{"compound": "H interstitial near the amorphous La2O3/amorphous SiO2 interface", "system": "on the a-La2O3 side, 4.0 Å from interface 1, bonds: 1 O at charge +2, 2 La at charge -1", "method": "TASK", "remark": "one site in one model; a metastable level in HSE06; the H stays a proton, with its electrons on the stack's own atoms; a charge may be bound only by the small cell; its depth differs with its charge; the same calculation in HSE06 missed its lab check", "transition level above valence band of amorphous La2O3 (0/-1) [eV]": 1.46}